Calculated properties

compound, symmetry, system, theory, remark, ΔHf [eV/atom]
K3CsH4S2Se2, P1, -, PBEsol, -, -0.73
PdHfSi, P2_1/m, -, r2SCAN, -, -0.98
Nb4GeC2Sb, P-6m2, -, PET-OMAD-S (machine-learned potential), -, -0.56
WSe3, Cmcm, -, r2SCAN+rVV10, -, 0.01
D019 WIr3, P63/mmc, -, r2SCAN, -, -0.36
Sn4Au5, I4/m, -, optB88-vdW, doubtful: it includes the strain energy of another functional's geometry, 0.06
PtLaGe3, P2/m, -, OFR2, doubtful: it includes the strain energy of another functional's geometry, -0.74
Sc5SiSe2S2, C2/m, -, PBEsol, -, -1.66
PbMn4Sc4Si3, I4mm, -, HSE06, -, -0.49
Ga2In2MgBa, P-3m1, -, MACE-MPA-0 (machine-learned potential), -, -0.30
SnZrAg6Se8, Amm2, -, MS1, doubtful: it includes the strain energy of another functional's geometry, -0.29
Co4Pt4Mn, I4/mmm, -, SevenNet-0 (machine-learned potential), -, -0.10
AlNaI4, I-4, -, r2SCAN+rVV10, doubtful: it includes the strain energy of another functional's geometry, -1.23
AgAu3Pd3, P6_3/m, -, PET-OMat-S (machine-learned potential), -, -0.08
Ga4NPAs2, I-42m, -, PET-MAD-S 1.6 (machine-learned potential), -, -0.36
CuCdHgAlS4, I-4, -, PBEsol, -, -0.61
GaYIn, P-62m, -, SCAN, doubtful: it includes the strain energy of another functional's geometry, -0.67
CaY2As2, P4/mbm, -, optB88-vdW, doubtful: it includes the strain energy of another functional's geometry, -1.28
LiMg3Rh4Zn4, Cm, -, r2SCAN, -, -0.39
GaS2, P-1, "ultrathin sheet, 1 layer", PET-OMAD-S+D3(BJ) (machine-learned potential), -, -0.45
CrAu8, I4/mmm, -, PET-OMat-S (machine-learned potential), -, 0.00
Ga4AgCa, C2/m, -, TM, doubtful: it includes the strain energy of another functional's geometry, -0.25
La8GeSe4S3, R-3m, -, PET-OMat-S (machine-learned potential), -, -1.94
Li3TaNb2Co3Al3, Cc, -, PBEsol, -, -0.19
MnTi3Zr2Sc2P4, Cmm2, -, PBEsol, -, -1.11
Cu2Pd4CaSr3Ge6, Cm, -, vdW-DF2, doubtful: it includes the strain energy of another functional's geometry, -0.51
Ga2GeO5, Cmcm, -, PBEsol, -, -1.86
Ir4ZrHf3Sb4, P-42m, -, PBEsol, -, -0.63
BiAcKCsTe4, P2/m, -, BEEF-vdW, -, -1.05
BiCaBaBr, R-3m, -, HSE06, -, -1.62
In2Au3Pt, C2/m, -, r2SCAN, -, -0.24
Ir5MoV4, P4/mmm, -, SCAN+rVV10, doubtful: it includes the strain energy of another functional's geometry, -0.63